At the r²SCAN+rVV10 + harmonic transition-state theory on rescaled rev-vdW-DF2 geometries and vibrations level, O in-diffusion at C49-TiSi2(021) with Si termination (axes a < c < b, the most weakly bound atom of an adsorbed layer of 4.9 O atoms/nm² (4 per cell), with the others left on the surface, from its most stable site up to 2.37 Å deep to that 2.37 to 4.73 Å deep) (remark: not checked against measurements; the real surface would probably be partly covered by its own adatoms) shows a log10 of the rate coefficient in 1/s at 200 °C of -7.8, a log10 of the rate coefficient in 1/s at 300 °C of -4.2 and a log10 of the rate coefficient in 1/s at 400 °C of -1.7. At the HSE06 on r²SCAN geometries level, an O atom (bonded to 2 Ga and 1 Zn; to 2 Ga without the defect; 3.54 Å from the defect) at an O vacancy (charge +2; the missing O was bonded to 2 Ga and 1 Zn; nearest metals Ga at 1.9 Å, Ga at 2.2 Å, Zn at 2.5 Å, Ga at 3.4 Å and Ga at 3.5 Å) in amorphous GaZnO_x (Ga/Zn = 2/1) (remark: such values missed their lab check; a learned potential made the glass) shows a C_Q(¹⁷O) of 5.83 MHz. At the r²SCAN with a full core hole level, an O atom (neighbours Ga at 1.85 Å (which has 4 O), Ga at 1.90 Å (4 O), Zn at 1.94 Å (4 O); 2.88 Å from the defect) at an O vacancy (charge +2; the missing O was bonded to 1 Ga and 3 Zn; nearest metals Zn at 2.1 Å, Ga at 2.3 Å, Zn at 2.5 Å, Zn at 2.7 Å and Zn at 2.9 Å) in amorphous GaZnO_x (Ga/Zn = 1/2) (1 eV line broadening, absolute energy scale set by the measured peak of ZnO) (remark: such values missed their lab check; a learned potential made the glass; includes a lasting rearrangement of the glass) shows an onset energy of the oxygen K-edge NEXAFS spectrum at the 0.25 Mb level of 532.67 eV, an E_centroid (O K-edge XAS, 528–548 eV) of 538.80 eV, an O K-edge XANES peak energy (peak 1 of 2) of 534.5 eV and an O K-edge absorption peak energy (2nd of 2 peaks) of 537.6 eV. According to optB88-vdW//rev-vdW-DF2, the reaction Si2Cl6* → 2 SiCl3* on Si-terminated tetragonal MoSi2(112) precovered with 1.8 C6H6 per nm² (1.65 nm² cell) (remark: the same calculation in rev-vdW-DF2 missed its lab check on clean surfaces' barriers; only an estimate, as no saddle converged; further bonds break past the saddle) has an ETS − EIS, with the adsorbed reactant as initial state of 1.07 eV and an apparent activation energy relative to the gas-phase reactant of 0.09 eV. According to harmonic transition-state theory on optB88-vdW//rev-vdW-DF2, Al(CH3)ClI(ads) → Al(CH3)Cl(ads) + I(ads) on Al/Cu-terminated θ-CuAl2(101) (remark: the same calculation in rev-vdW-DF2 missed its lab check on barriers) has a log10 of the forward rate constant in s⁻¹ at 200 °C of 11.0, a log10 of the forward rate constant in s⁻¹ at 300 °C of 11.3, a log10 of the forward rate constant in s⁻¹ at 400 °C of 11.5, a base-10 logarithm of the per-site reverse rate constant in s⁻¹ at 300 °C and unit coverages of 10.3 and a log10 of the reactive uptake coefficient per gas-surface collision at T = 300 °C of 0.0. According to DD-r²SCAN, the Ca_{Hf}–H_{i} pair in baddeleyite-type HfO2 (total magnetic moment 0 μB for q = +1 and 1 μB for q = 0, metastable configuration at q = 0) (remark: one charge is never the lowest (negative U); the host also self-traps holes; such values missed their lab check) has an optical ionization energy (vertical) for hole detrapping from charge +1 of 5.97 eV. According to r²SCAN with semicore states, an O atom (bonded to 1 Ga and 3 Zn at 1.89 to 2.08 Å) in amorphous GaZnO_x (Ga/Zn = 1/5) (no defects, quench #5) (remark: such values missed their lab check; a learned potential made the glass) has a C_Q(¹⁷O) of -3.05 MHz. At the transition-state theory on r²SCAN+rVV10 level, the reaction OH* + H* → O* + H2(g) (elimination from an adsorbed fragment; the group's H leaves with the other site's H) at two bonded surface atoms (In-OH and N-H) on InN (10-10) surface, otherwise clean (in-plane supercell area 1.61 nm²) (remark: not checked against measurements; a spin crossing wasn't calculated; the surface rearranged as it relaxed) shows a log10 kIS→TS (k in s⁻¹, IS = start of the path) at 400 °C of -21.6, a log10 kIS→TS (k in s⁻¹, IS = start of the path) at 550 °C of -15.2 and a log10 kIS→TS (k in s⁻¹, IS = start of the path) at 700 °C of -10.7. According to HSE06 (relaxed in HSE06), interstitial H in amorphous In-Ge oxide (In:Ge = 5:1) (remark: a learned potential made the glass; not checked against measurements; some of its traps are shallow in r2SCAN, and may ionise in a larger cell) has a standard deviation over sites of the energy difference ΔE (hydroxyl adjacent to two trapped electrons minus hydride) at charge -1 of 0.43 eV. At the r²SCAN level, Sn at the coincidence interface of Cu(001) with TiN(001) (substituting for Cu 3.0 Å from the interface plane, one solute atom per 0.83 nm², matched at 13:9 surface cells, rotated by 33.7°, TiN strained by 1.5% and 1.5%) (remark: not checked against measurements; an idealized interface, with no sites tried inside the TiN) shows a segregation energy from substitutional solution in bulk copper (negative when the solute is bound) of -0.34 eV. According to DD-PBE0 on HSE06 geometries, the Al_{Hf}–H_{i} pair in ordered Hf0.5Zr0.5O2 in Pc (polar orthorhombic phase, Hf and Zr in alternate (001) planes, charge -1, spin 1/2, about C1 symmetry, nucleus: Al with 6 O at 1.88 to 2.04 Å, part of the defect, 3.96 Å from the atom with the most spin) (remark: this charge is never the stable one; the isotropic part lacks core polarization) has an isotropic component of the aluminum-27 hyperfine interaction of 0.23 MHz and an axial part b of the aluminum-27 hyperfine interaction (A∥ = A_iso + 2b) of 0.18 MHz. According to r²SCAN+rVV10, the band of the rock of CH3 bonded to N (the 2nd highest in wavenumber of 3 such; 3 modes per cell) at the reacting site after the step O-H* + Hf(NMe2)4 → O-Hf(NMe2)3* + HNMe2 on Ge(100)-(2×1), with one OH and one H on each dimer, and every OH on the same side of the row (1.3 nm² cell) (remark: not checked against measurements; the product may have lower forms) has an IR intensity per cell with the field normal to the surface of 1.9 km/mol.